Computed values

Mo<sub>2</sub>CoNi (space group I4/mmm), point defect V<sub>Ni</sub><sup>×</sup>, relative to the pure elements, supercell of 32 atoms
functional: DFT-PBEsol
formation energy: 2.45 eV

Ba<sub>3</sub>Ti<sub>2</sub>SnO<sub>9</sub> (space group Cmm2), point defect O<sub>i</sub><sup>×</sup>, relative to the pure elements, supercell of 30 atoms
functional: r2SCAN+D3(BJ)
formation energy: 1.74 eV

BaAlGe (space group P6<sub>3</sub>/mmc), point defect Ge<sub>Al</sub><sup>×</sup>, relative to the pure elements, supercell of 48 atoms
functional: DFT-PBEsol
formation energy: -0.22 eV

CsRbLi2Se2 (space group P4mm), neutral Cs vacancy, 48-atom cell, from the pure elements
functional: DFT-PBEsol
formation energy: 2.62 eV

PdNi<sub>3</sub>Ga<sub>3</sub>Al (space group R3), point defect C<sub>i</sub><sup>×</sup>, relative to the pure elements, supercell of 32 atoms
functional: DFT-PBEsol
formation energy: 2.91 eV

LuFe<sub>2</sub> (space group P6<sub>3</sub>/mmc), point defect H<sub>i</sub><sup>×</sup>, in the iron-rich limit, using a cell of 36 atoms
functional: DFT-PBEsol
formation energy: -0.30 eV

K<sub>2</sub>PtTe<sub>2</sub> (space group C2/m), point defect V<sub>Pt</sub><sup>×</sup>, relative to the pure elements, supercell of 35 atoms
functional: vdW-DF-cx
remark: doubtful: it includes the strain energy of another functional's geometry
formation energy: 1.29 eV

Cd<sub>3</sub>ZnSSe<sub>3</sub> (space group Pm), point defect V<sub>Se</sub><sup>×</sup> (site 1 of 3), relative to the pure elements, supercell of 32 atoms
functional: DFT-r2SCAN
formation energy: 2.49 eV

RhPd2Cu5 (space group I4/mmm), neutral Rh-on-Pd antisite, 32-atom cell, from the pure elements
functional: DFT-HSE06
remark: doubtful: it includes the strain energy of another functional's geometry
formation energy: 0.83 eV

In<sub>2</sub>Al<sub>4</sub>P<sub>5</sub>As (space group P3m1), point defect V<sub>Al</sub><sup>×</sup> (site 3 of 4), relative to the pure elements, supercell of 48 atoms
functional: DFT (LDA)
remark: doubtful: it includes the strain energy of another functional's geometry
formation energy: 4.73 eV

Cs2SrMgBi2 (space group P-4m2), neutral Sr vacancy, 24-atom cell, from the pure elements
functional: r2SCAN+D4
remark: doubtful: it includes the strain energy of another functional's geometry
formation energy: 3.57 eV

Zr3WN6 (space group Cmc21), neutral Zr vacancy (site 1 of 2), 40-atom cell, from the pure elements
functional: optB86b-vdW
remark: doubtful: it includes the strain energy of another functional's geometry
formation energy: 12.33 eV

Sc<sub>5</sub>PS<sub>4</sub> (space group Immm), point defect S<sub>i</sub><sup>×</sup>, relative to the pure elements, supercell of 30 atoms
functional: DFT-PBEsol
formation energy: 3.02 eV

Rh<sub>3</sub>Cu (space group P-6m2), point defect V<sub>Rh</sub><sup>×</sup> (next to 12 Rh), in the copper-rich limit, using a cell of 36 atoms
functional: DFT-HSE06
remark: doubtful: it includes the strain energy of another functional's geometry
formation energy: 1.52 eV

NaAg<sub>3</sub>S<sub>2</sub> (space group Fd-3m), point defect V<sub>Ag</sub><sup>×</sup>, relative to the pure elements, supercell of 24 atoms
functional: DFT-r2SCAN
formation energy: 0.84 eV

ThTa<sub>2</sub>O<sub>7</sub> (space group P-1), point defect V<sub>O</sub><sup>×</sup> (site 4 of 7), relative to the pure elements, supercell of 40 atoms
functional: MACE-MPA-0 (machine-learned potential)
formation energy: 5.22 eV

Ge3Si2 (space group I-4m2), neutral Si vacancy (site 1 of 2), 30-atom cell, Ge-rich
functional: SevenNet-0 (machine-learned potential)
formation energy: 1.29 eV

W3MoS3Se5 (space group P3m1), neutral Se vacancy (site 5 of 5), 36-atom cell, from the pure elements
functional: optB88-vdW
remark: doubtful: it includes the strain energy of another functional's geometry
formation energy: 2.52 eV

Ag3K2RbSb2 (space group #166), neutral vacant rubidium site, pure-element reservoirs, 32-atom supercell
functional: mBEEF
remark: doubtful: it includes the strain energy of another functional's geometry
formation energy: 2.06 eV

La<sub>8</sub>AgGa<sub>2</sub> (space group P-1), point defect Ga<sub>i</sub><sup>×</sup>, relative to the pure elements, supercell of 33 atoms
functional: DFT (LDA)
remark: doubtful: it includes the strain energy of another functional's geometry
formation energy: -0.46 eV

Sb2S3, neutral S vacancy (site 2 of 3) in a sheet, 30-atom cell, S-rich
functional: DFT-PBEsol
formation energy: 0.99 eV

delafossite YbAgO<sub>2</sub>, point defect H<sub>i</sub><sup>×</sup>, relative to the pure elements, supercell of 28 atoms
functional: r2SCAN+D3(BJ)
remark: doubtful: it includes the strain energy of another functional's geometry
formation energy: -0.64 eV

BaCa<sub>3</sub>Pd (space group Pm-3m), point defect V<sub>Ba</sub><sup>×</sup>, relative to the pure elements, supercell of 40 atoms
functional: DFT-HSE06
remark: doubtful: it includes the strain energy of another functional's geometry
formation energy: 0.87 eV

Nb<sub>2</sub>RuPd<sub>5</sub> (space group Pbam), point defect V<sub>Ru</sub><sup>×</sup>, relative to the pure elements, supercell of 32 atoms
functional: DFT-PBEsol
formation energy: 2.50 eV

Sr2IrCoSi2 (space group P-4m2), neutral Ar interstitial, 24-atom cell, from the pure elements
functional: PET-MAD-S 1.6 (machine-learned potential)
formation energy: 1.33 eV

Ge<sub>4</sub>Si<sub>11</sub>C (space group Cm), point defect V<sub>Ge</sub><sup>×</sup> (site 2 of 4), relative to the pure elements, supercell of 32 atoms
functional: MS0
remark: doubtful: it includes the strain energy of another functional's geometry
formation energy: 3.47 eV

BaFeRhP<sub>2</sub> (space group I-4m2), point defect Rh<sub>Fe</sub><sup>×</sup>, relative to the pure elements, supercell of 25 atoms
functional: DFT-r2SCAN
formation energy: -1.17 eV

Mg<sub>7</sub>Sb (space group P-6m2), point defect V<sub>Mg</sub><sup>×</sup> (site 3 of 3), in the magnesium-rich limit, using a cell of 48 atoms
functional: SevenNet-0 (machine-learned potential)
formation energy: 0.31 eV

Ba<sub>2</sub>AlSiP (space group P-1), point defect P<sub>Al</sub><sup>×</sup>, relative to the pure elements, supercell of 30 atoms
functional: DFT-HSE06
remark: doubtful: it includes the strain energy of another functional's geometry
formation energy: 0.20 eV

Sc<sub>2</sub>InAl<sub>3</sub>N<sub>6</sub> (space group P-3m1), point defect Sc<sub>Al</sub><sup>×</sup> (site 2 of 2), relative to the pure elements, supercell of 48 atoms
functional: PET-OMat-S (machine-learned potential)
formation energy: -1.12 eV

In<sub>2</sub>Ga<sub>3</sub>Al<sub>2</sub>Sb<sub>7</sub> (space group Imm2), point defect Al<sub>i</sub><sup>×</sup>, relative to the pure elements, supercell of 28 atoms
functional: DFT-r2SCAN
remark: doubtful
formation energy: 2.41 eV

Rb<sub>2</sub>ThSnS<sub>4</sub> (space group P2/m), point defect V<sub>S</sub><sup>×</sup> (next to 2 Sn and 1 Th), relative to the pure elements, supercell of 32 atoms
functional: rMS-RPBEl
remark: doubtful: it includes the strain energy of another functional's geometry
formation energy: 3.34 eV